DFT (LDA) predicts that Y2NiF8 (C2/m) has a largest spin moment on one atom of 1.683 μB.
DFT-PBEsol predicts that tetragonal BaMgAu2Zn (100) (I-4m2, no. 119) (8.7 Å thick layer) has a surface energy of 0.82 J/m².
DFT (r2SCAN) predicts that silicon incorporated on the germanium sublattice in rhombohedral FeNi2GeO6 (R3, no. 146) (1 out of 4) has a spin polarisation near the Fermi level of 96.92 %, a net spin moment of the cell of 32 μB and a largest spin moment on one atom of 3.981 μB.
r2SCAN+D3(BJ) predicts that oxygen incorporated on the nitrogen sublattice in tetragonal Hf5BN4 (I4/m, no. 87) (1 out of 12) has a substitution energy of -1.20 eV.
MS0 predicts that a (001) thin film of Y2C (thickness ≈ 8 Å, Sc substituted for the outermost Y) has a density of states within about 0.2 eV of the Fermi level of 0.559 states/eV per atom.
DFT (LDA) predicts that silicon incorporated on the sulfur sublattice in hexagonal GaS (1 out of 16) (remark: doubtful: it includes the strain energy of another functional's geometry) has a substitution energy of 3.58 eV.
hybrid DFT (HSE06) gives orthorhombic Ca2PtP (Amm2, no. 38) a density of states within about 0.2 eV of the Fermi level of 0.494 states/eV per atom and a mean Fermi velocity of 3.594 10⁵ m/s.
rVV10 gives Nb substituting for Mo (site 3 of 3) in WMo3S2Te6 (Pm) (1 in 6) a substitution energy of -0.91 eV.
r2SCAN+D3(BJ)-ATM predicts that calcium incorporated on the barium sublattice in cubic BaSi2 (1 out of 16) has a computed gap between filled and empty levels of 0.128 eV.
r2SCAN+rVV10 gives a neutral molybdenum-on-tellurium antisite defect (site 2 of 5) in triclinic WMo3Se3Te5 (P1, no. 1) (24-atom simulation cell, with respect to the elemental phases) a defect formation energy of 4.27 eV.
DFT-PBEsol predicts that monoclinic BaPdIn (110) (C2/m, no. 12) (8.8 Å thick layer) has a density of states within about 0.2 eV of the Fermi level of 0.726 states/eV per atom.
r2SCAN+D4 gives the (010) surface of Ba2SiO4 (P21/m) (11.4 Å film) a surface energy of 0.71 J/m².
DFT (r2SCAN) predicts that niobium incorporated on the tantalum sublattice in orthorhombic TaPt2Ni (Pmmn, no. 59) (1 out of 8) has a lattice constant a of 4.442 Å, a lattice constant b of 5.430 Å, a lattice constant c of 4.803 Å, a mean distance from the doped site to its 12 nearest neighbours of 2.736 Å and a change in volume per atom of 0.046 %.
PBEsol+DMFT gives orthorhombic WTiO4 (Pmc21, no. 26) a largest lasting moment of a d shell in the paramagnet of 0.041 μB and a largest instantaneous moment of a d shell of 1.175 μB.
r2SCAN+D3(BJ) gives gallium incorporated on the magnesium sublattice in geikielite (MgTiO3) (1 out of 8) a net spin moment of the cell of 1 μB and a largest spin moment on one atom of 0.110 μB.
r2SCAN+rVV10 predicts that tin incorporated on the bismuth sublattice in tetragonal Bi2O2Te (I4/mmm, no. 139) (1 out of 10) has a computed widest gap near the Fermi level of 0.225 eV and a computed gap between filled and empty levels of 0.000 eV.